Task: estimate the r2SCAN+rVV10 result for Pd₄AuTe₈ (palladium gold telluride) (space group #166).
Answer: field gradient Vzz (Au) 2.05 ×10²¹ V/m², field gradient's asymmetry (Au) 0.00, quadrupole coupling size (Au) 27.1 MHz and highest NQR line (Au) 13.5 MHz